DFT results

Within r²SCAN+rVV10, dicopper trioxide (Cu2O3) in P21/m, No. 11 is found to have a shear modulus of 44 GPa and a Young's modulus of 114 GPa.
PbGeTe2 in R3m was studied in r2SCAN, where its mean atomic volume equals 31 Å³ per atom.